Calculated properties

HSEsol predicts that cubic RuSi (F-43m) has a total (electronic + ionic) dielectric constant of 48.0.